At the LAK on r2SCAN geometries level, an In atom (neighbours O at 2.12, 2.12, 2.15 and 2.36 Å; nearest metal Zn at 2.91 Å; 1.93 Å from the defect) with the most spin in its sphere at an O vacancy (charge +1; the missing O was bonded to 1 In and 3 Zn; nearest metals In at 1.9 Å, Zn at 2.0 Å, Zn at 2.1 Å, Zn at 2.3 Å and Zn at 3.4 Å) in amorphous In-Zn oxide (In:Zn = 1:3) (remark: a learned potential made the glass; it may ionize in a larger cell; this form is never the stable one in HSE06) shows a N<sub>s</sub>↑ − N<sub>s</sub>↓ in the atom's PAW sphere of 0.112 electrons, a n<sub>p</sub>↑ − n<sub>p</sub>↓ within the atomic PAW sphere of 0.083 electrons and a d contribution to the atomic spin moment inside the PAW sphere of 0.000 electrons.

According to PBE0-D3(BJ)//ωB97X-D3(BJ), gaseous PhCHO (name: benzaldehyde) (remark: this method's mean absolute error is over its lab check's limit) has an EA_ad of 0.52 eV.

According to PBEsol ΔSCF on r2SCAN+rVV10 geometries, an F atom (bonded to Mo, and to Ga of the surface) of intact adsorbed MoF6 on bare a-InGaZnO<sub>4</sub> (coverage 0.86 per nm²) (remark: its lab check passed, but had no case like this; one small patch, and a learned potential made the glass; partly dissociated, with a bond stretched by over 18%; a bond of the surface opens) has a F 1s core-level binding energy (CLBE, from the surface's pre-adsorption vacuum level, aligned to one measured peak) of 691.22 eV.

At the HSE06 level, interstitial H adjacent to Al at the Mg position (H<sub>i</sub>–Al<sub>Mg</sub>) in MgO (No. 225) (in its lowest form at each charge) (remark: the pair may not be bound; not checked against measurements) shows a minimum principal component of the elastic dipole tensor, charge state +2, Fermi level at the valence band maximum (positive for expansion) of -1.3 eV, a middle principal elastic dipole moment at charge +2, Fermi level at VBM (sign convention: positive expands the crystal) of 5.0 eV and a maximum eigenvalue of the elastic dipole tensor P<sub>ij</sub> for q = +2 and E<sub>F</sub> = E<sub>VBM</sub> (positive = expansive) of 5.0 eV.

At the CCSD(T)//ωB97X-D3(BJ) level, the gas-phase dissociative ionization e⁻ + n-C4H10 → nBu + H⁺ + 2 e⁻ (parent molecule: butane) shows a reaction threshold energy from thermochemistry at 0 K of 17.89 eV.

According to transition-state theory on rev-vdW-DF2//r2SCAN+rVV10, the reaction O-H* + MoO2Cl2 → O-MoO2Cl* + HCl at a full inhibitor layer of 1,3-dimethylimidazol-2-ylidene (bound by IMe + H* → C5H9N2*; 0.7 per nm²) on amorphous SiO2 with 4.1 OH per nm² (1.45 nm² cell, gas at 10 Pa) (remark: not checked against measurements; includes a rearrangement of the surface; one patch of a glass that a learned potential made; the slab has a lower form; with estimated vibrations) has a log10 of the site-normalised net rate (s⁻¹) at 250 °C, parallel reactions not considered of 0.2, a log10 of the site-normalised net rate (s⁻¹) at 400 °C, parallel reactions not considered of 0.1 and a log10 of the site-normalised net rate (s⁻¹) at 550 °C, parallel reactions not considered of 0.0.

At the a collision-limit estimate on ωB97M-V//PBE0-D3(BJ) level, the gas-phase reaction [ZnFCl]2 → 2 ZnFCl (remark: not checked against measurements) shows a log₁₀ of the upper-bound high-pressure-limit rate coefficient in s⁻¹ at 200 °C of 2.7, a log₁₀ of the upper-bound high-pressure-limit rate coefficient in s⁻¹ at 300 °C of 5.3 and a log₁₀ of the upper-bound high-pressure-limit rate coefficient in s⁻¹ at 400 °C of 7.1.

According to r2SCAN+rVV10, wurtzite AlN with Dy on 16.7% of the cation sites (stress-free, one quasi-random Al40Dy8N48 cell) has a mean Born effective charge of Al, ⊥ c of 2.59 e, a mean Z*<sub>zz</sub> of Al (z ∥ c) of 2.71 e, a mean Born effective charge of Dy, ⊥ c of 3.11 e, a mean Z*<sub>zz</sub> of Dy (z ∥ c) of 3.35 e, a mean Born effective charge of N, ⊥ c of -2.67 e and a mean Z*<sub>zz</sub> of N (z ∥ c) of -2.81 e.